First-principles data

1. C12H12N2Te2 in P-1: GLLB-SC harmonic mean of the directional hole effective masses 1.522 m_e
2. SnH3Cl in Cmc2_1: vdW-DF harmonic mean of the directional hole effective masses 1.820 m_e
3. lithium niobate-type TiMgO3, -2% isotropic strain within the (0001) plane: r2SCAN meta-GGA harmonic mean of the directional hole effective masses 1.824 m_e, strain energy per atom 10.38 meV per atom, mean in-plane stress σ∥ (positive = tensile) -8.342 GPa
4. PtZnF6 in P-31c: r2SCAN meta-GGA (remark: doubtful) harmonic mean of the directional hole effective masses 5.401 m_e
5. K6Fe2O5 in Cm, +1.6% uniaxial strain along [001], other dimensions held: DFT (PBEsol) (remark: doubtful) harmonic mean of the directional hole effective masses 6.793 m_e
6. Hf2CN4 in P-3m1: DFT-LDA harmonic mean of the directional hole effective masses 1.587 m_e
7. BSe in R-3m: r2SCAN+D3(BJ) harmonic mean of the directional hole effective masses 0.546 m_e
8. Al8GaInAs4P6 in Pm: TPSS harmonic mean of the directional hole effective masses 0.301 m_e, median optical transition energy 4.691 eV
9. In2BeSiN4 in I-42m: MS1 harmonic mean of the directional hole effective masses 0.417 m_e
10. As2SO2 in C2, +3% biaxial strain in the (001) plane: rev-vdW-DF2 harmonic mean of the directional hole effective masses 1.016 m_e, strain energy per atom 6.739 meV per atom, mean in-plane stress σ∥ (positive = tensile) 1.915 GPa
11. LiH4PCO3 in P2_1/c, uniaxial [010] strain of -1.2%: rVV10 (remark: doubtful) harmonic mean of the directional hole effective masses 4.345 m_e
12. CI3F3Si in C2/m: HSE06+D3 (remark: doubtful) harmonic mean of the directional hole effective masses 1.592 m_e
13. C26H18Se2 in P-1, external pressure of 1 GPa: r2SCAN+D3(BJ) (remark: doubtful: two programs disagree under rVV10) harmonic mean of the directional hole effective masses 3.196 m_e
14. Be4RbAs3 in P4/mmm: r2SCAN meta-GGA harmonic mean of the directional hole effective masses 0.281 m_e
15. GeBi2Te4 in R-3m, +1% isotropic strain within the (10-10) plane: DFT-LDA harmonic mean of the directional hole effective masses 0.230 m_e
16. C12H10Cl2HgN2O4 in P-1: HSE06+D3(BJ) (remark: doubtful) harmonic mean of the directional hole effective masses 1.970 m_e
17. Sn2Zr3S3Se7 in P3m1: rev-vdW-DF2 harmonic mean of the directional hole effective masses 0.652 m_e
18. Ag2Se in Pn-3m: TM harmonic mean of the directional hole effective masses 0.720 m_e [experiment: Ag2Se (P212121): hole mass = 0.54 m_e]
19. ZnHg2Cd2Te5 in I-4m2: mTASK harmonic mean of the directional hole effective masses 0.185 m_e
20. Ni3Tl2Se4 in Fmmm: r2SCAN meta-GGA (remark: doubtful: the gap is so narrow that the bands may be inverted) harmonic mean of the directional hole effective masses 1.389 m_e
21. In2GaAl2N5 in I-4m2: r2SCAN+rVV10 harmonic mean of the directional hole effective masses 0.438 m_e
22. C6H4Br2O2S in Pc, +2% biaxial strain parallel to (001), zero out-of-plane strain: r2SCAN+D3(BJ) harmonic mean of the directional hole effective masses 6.087 m_e, strain energy per atom 0.597 meV per atom, mean in-plane stress σ∥ (positive = tensile) 0.339 GPa
23. AlCoLa2O6 in R-3: PBEsol+SOC harmonic mean of the directional hole effective masses 3.437 m_e
24. monoclinic AgCNS, uniaxial [100] strain of -3%: r2SCAN meta-GGA harmonic mean of the directional hole effective masses 1.421 m_e, strain energy per atom 0.530 meV per atom, stress along the uniaxial loading direction (positive for tension) -0.271 GPa